Simulation summary

Crystal & Symmetry & System & Theory & Remark & Result \\
\hline
monoclinic ordered In1.75Ga0.25O3 & No. 15 & antisite gallium on the indium sublattice, site 4a at 0 0 0, in the growth that favours it most & r2SCAN with HSE06 band edges & - & defect formation energy ΔHD,q (q = 0, EF = EV) 0.38 eV \\
Ti3O3N2 & Cm & interstitial H & DFT-HSE06 & - & donor level (+1/0) above Ev 2.84 eV; donor level (+1/0) below Ec 0.13 eV \\
(10-10)-oriented hexagonal La3NiAlS7 surface & No. 173 & S termination above 2 Ni, from the bulk band edges & DFT-r2SCAN & - & E_vac − E_VBM 6.3 eV \\
(1 0 0)-oriented triclinic PtAuF6 surface & No. 2 & half a plane of AuF2 termination above F & DFT-r2SCAN & - & displacement of surface fluorine atoms away from the middle of the slab -0.07 Å; displacement of surface gold atoms away from the middle of the slab -1.19 Å \\
rhombohedral K2Zr(BO3)2 & No. 166 & antisite zirconium on the potassium sublattice, in the growth that favours it most & r2SCAN with HSE06 band edges & - & defect formation energy ΔHD,q (q = +3, EF = EV) -5.19 eV; defect formation energy ΔHD,q (q = +2, EF = EV) -2.63 eV; defect formation energy ΔHD,q (q = +1, EF = EV) 0.85 eV; defect formation energy ΔHD,q (q = 0, EF = EV) 5.07 eV; defect formation energy ΔHD,q (q = -1, EF = EV) 9.97 eV \\
β-Ga2O3 & C2/m & C on O's site next to interstitial Ga & DFT-HSE06 & - & metastable double donor level (+2/+1) above Ev 1.74 eV; metastable double donor level (+2/+1) below Ec 2.45 eV \\
TlBr2F & C2/m & - & r2SCAN+rVV10 & - & layer exfoliation energy 8.6 meV/Å^2; E_exfol/atom 40 meV per atom; E_exf (lower-energy stacking) 9.5 meV/Å^2 \\
rhombohedral lithium metaniobate & No. 161 & gallium atom occupying a lithium lattice site & DFT-HSE06 & further charges may be stable & ZPL position for hole capture by a center of charge +1 4.25 eV; relaxation energy for hole capture in charge state +1 0.67 eV; average vibrational quantum for hole capture by a center of charge +1 89 meV; lower limit on the Huang–Rhys factor for hole capture by a center of charge +1 7.5; classical activation energy for non-radiative capture of a hole by the defect with charge +1 4.82 eV; PL peak position for radiative hole capture by the +1 charge state 3.58 eV \\
tetragonal LiGeBO4 & No. 82 & nitrogen atom occupying an oxygen lattice site & r2SCAN with HSE06 band edges & - & acceptor level (0/−1) above Ev 3.53 eV; acceptor level (0/−1) below Ec 3.25 eV \\
tetragonal ordered CdTe0.2S0.8 & No. 119 & antisite tellurium on the cadmium sublattice, site 2a at 0 0 0 & r2SCAN+rVV10 with HSE06 band edges & further charges may be stable & ZPL position for electron capture by a center of charge +1 1.04 eV; reorganisation energy λ for electron capture by a centre of charge +1 0.49 eV; mean phonon energy of the q → q − 1 electron-capture transition with q = +1 24 meV; S (Huang–Rhys, lower bound) for e⁻ capture at q = +1 20.6; classical barrier for nonradiative electron capture in the +1 charge state 0.15 eV; luminescence peak if a centre of charge +1 captures an electron radiatively 0.54 eV \\
(10-10)-oriented trigonal Ba7Al13 surface & No. 164 & 2 Al termination above Ba2Al3, 2 Al and Ba2Al3 & DFT-r2SCAN & - & work function 3.1 eV \\
tetragonal AgBi4F13 & No. 82 & strontium atom occupying a silver lattice site, in the growth that favours it most & r2SCAN with HSE06 band edges & further charges may be stable & defect formation enthalpy with the Fermi energy at midgap 0.65 eV \\
Zr0.476Ti0.524Te2 & No. 164 & random alloy & r2SCAN+rVV10 & - & formation enthalpy -0.9 eV/atom \\
spinel ZnIn2O4 & Fd-3m & O vacancy & r2SCAN with HSE06 band edges & further charges may be stable & ZPL position for hole capture by a center of charge +1 2.23 eV; relaxation energy for hole capture in charge state +1 0.73 eV; average vibrational quantum for hole capture by a center of charge +1 43 meV; lower limit on the Huang–Rhys factor for hole capture by a center of charge +1 16.8; classical activation energy for non-radiative capture of a hole by the defect with charge +1 0.78 eV; PL peak position for radiative hole capture by the +1 charge state 1.50 eV \\
Al3.467Sb0.533C3 & No. 166 & random alloy & DFT-HSE06 & The cell didn't keep the structure that is given, since its atoms moved up to 1.2 Å from their sites, so its values are those of a distorted form & computed energy gap 1.1 eV \\
monoclinic PbBiO(AsO4) & No. 12 & (0 0 1) slab, O termination above As & DFT-r2SCAN & - & filled surface-state level above Ev 0.13 eV; isotropic surface stress f (tensile positive) 0.2 N/m \\
monoclinic PrHo3S6 & No. 11 & zirconium atom occupying a holmium lattice site, site 2e at 0.16 0.25 0.59 & r2SCAN with HSE06 band edges & further charges may be stable; 4f levels left out & donor level (+1/0) above Ev 1.75 eV; donor level (+1/0) below Ec 0.04 eV \\
Ba2YAlSe5 & P-1 & Zr on Y's site & DFT-HSE06 & further charges may be stable & donor level (+1/0) above Ev 2.08 eV; donor level (+1/0) below Ec 0.45 eV \\
baddeleyite (zirconium(IV) oxide) & - & oxygen divacancy (V_{O}–V_{O}) & DFT-HSE06 & shallow levels aren't counted & highest charge state in which the defect is stable 4 e; lowest stable q -2 e \\
(0 0 1)-oriented orthorhombic ScIrGe surface & No. 62 & Sc termination above Ge & DFT-r2SCAN & - & isotropic surface stress f (tensile positive) 1.4 N/m \\
triclinic AgCrF6 & No. 2 & - & r2SCAN+U+rVV10 & - & formation enthalpy -2.1 eV/atom \\
chalcopyrite zinc germanium diphosphide & - & interstitial germanium, in the growth that favours it most & r2SCAN with HSE06 band edges & - & defect formation enthalpy with the Fermi energy at midgap 4.23 eV \\
monoclinic indium gallium zinc oxide (InGaZnO4) & No. 10 & hafnium–lithium complex (Hf_{In}–Li_{Zn}), an ordered alloy & DFT-HSE06 & - & binding energy Eb (Hf_{In}^{•} + Li_{Zn}^{•} → (Hf_{In}–Li_{Zn})^{••}, > 0 is attractive) -0.04 eV; binding energy Eb (Hf_{In}^{•} + Li_{Zn}^{×} → (Hf_{In}–Li_{Zn})^{•}, > 0 is attractive) 0.11 eV; binding energy Eb (Hf_{In}^{•} + Li_{Zn}′ → (Hf_{In}–Li_{Zn})^{×}, > 0 is attractive) 0.48 eV \\
(0 1 0)-oriented monoclinic ordered Cd0.5Zn0.5Te surface & No. 8 & CdZnTe2 termination above CdZnTe2, from the bulk band edges & DFT-HSE06 & - & E_vac − E_VBM 5.6 eV \\
(10-11)-oriented 211 MAX phase chromium aluminium carbide surface & - & Cr termination above C and, on the other side, Al termination above Cr and C & DFT-r2SCAN & - & average surface energy 2.11 J/m^2; mean tensile surface stress averaged over in-plane directions 1.3 N/m \\
(0 0 1)-oriented tetragonal Mg3HfRh4 surface & No. 123 & 2 Rh termination above MgHf & DFT-r2SCAN & - & work function 4.0 eV \\
Mg4P6N12S & I-43m & interstitial H & r2SCAN with HSE06 band edges & - & ZPL position for hole capture by a center of charge -1 3.64 eV; relaxation energy for hole capture in charge state -1 2.03 eV; average vibrational quantum for hole capture by a center of charge -1 60 meV; lower limit on the Huang–Rhys factor for hole capture by a center of charge -1 34.0; classical activation energy for non-radiative capture of a hole by the defect with charge -1 0.32 eV; PL peak position for radiative hole capture by the -1 charge state 1.61 eV \\
orthorhombic Co4Al3Ge & No. 47 & Co_{i} diffusion, path: the easiest & r2SCAN on a learned potential's paths & - & activation energy for migration 0.05 eV \\
LiBa3N & P63/mmc & (10-11) surface, ending in 2 Ba over N and, on the other side, ending in Li over Ba & r2SCAN+rVV10 & - & average surface energy 0.39 J/m^2; mean tensile surface stress averaged over in-plane directions 0.3 N/m \\
tetragonal strontium titanium trioxide & - & Ge_{i} diffusion, charge state +4 & CCSD(T) embedded in RPA+ & r2SCAN's value in the smaller cell, where this and the later corrections are taken, differs from the larger cell's by 0.22 eV; this method missed its lab check & migration energy barrier for 3D percolation 0.73 eV \\
(1 1 0)-oriented monoclinic Cu2HgGeTeS3 surface & No. 8 & half a plane of Hg termination above Te, from the bulk band edges & DFT-r2SCAN & - & E_vac − E_VBM 4.5 eV \\
tetragonal Hf2Ag & No. 139 & dilute Cu solute & DFT-r2SCAN & it replaces Ag & dissolution energy at saturation 0.20 eV; ΔV on adding the solute -5.2 Å³ per solute atom \\